Calculated properties

gaseous Pb(OH)2⁻, doublet, anion of: dihydroxolead
functional: ωB97X-D3(BJ)
distance between the central Pb atom and a coordinating O atom: 2.192 angstrom
O–Pb–O angle: 92 deg